We ran WC on orthorhombic Sc2HfO5 (space group Cmc21) (-3.6% uniaxial strain along [100]) and found that its calculated minimum direct band gap is 4.825 eV.